Computed values

trigonal Mo$_{3}$OsBe$_{8}$ (P3m1, #156) | DFT (r2SCAN) | abs. cross section per particle volume (small sphere in water, 400–700 nm): 10 μm²/μm³ | abs. cross section per particle volume (small sphere in water, 700–1350 nm): 4.2 μm²/μm³
orthorhombic Ir$_{2}$In$_{2}$Ga (Immm, #71) | DFT (r2SCAN) | abs. cross section per particle volume (small sphere in water, 400–700 nm): 21 μm²/μm³ | abs. cross section per particle volume (small sphere in water, 700–1350 nm): 7.7 μm²/μm³
hexagonal Lu$_{5}$Sn$_{3}$ (P6$_{3}$/mcm, #193) | DFT (r2SCAN) | abs. cross section per particle volume (small sphere in water, 400–700 nm): 15 μm²/μm³ | abs. cross section per particle volume (small sphere in water, 700–1350 nm): 4.5 μm²/μm³
orthorhombic Ca$_{2}$Zn$_{2}$In (Cmmm, #65) | DFT (r2SCAN) | abs. cross section per particle volume (small sphere in water, 400–700 nm): 29 μm²/μm³ | abs. cross section per particle volume (small sphere in water, 700–1350 nm): 3.7 μm²/μm³
orthorhombic LaIn (Pmma, #51) | DFT (r2SCAN) | abs. cross section per particle volume (small sphere in water, 400–700 nm): 16 μm²/μm³ | abs. cross section per particle volume (small sphere in water, 700–1350 nm): 4.5 μm²/μm³
Zr6SiTe2 (P-62m) | DFT (r2SCAN) | abs. cross section per particle volume (small sphere in water, 400–700 nm): 16 μm²/μm³ | abs. cross section per particle volume (small sphere in water, 700–1350 nm): 3.7 μm²/μm³
trigonal TiTaCAs (P$\bar{3}$m1, #164) | DFT (r2SCAN) | abs. cross section per particle volume (small sphere in water, 400–700 nm): 13 μm²/μm³ | abs. cross section per particle volume (small sphere in water, 700–1350 nm): 5.0 μm²/μm³
filled skutterudite BaRu$_{4}$P$_{12}$ | DFT (r2SCAN) | abs. cross section per particle volume (small sphere in water, 400–700 nm): 3.8 μm²/μm³ | abs. cross section per particle volume (small sphere in water, 700–1350 nm): 5.2 μm²/μm³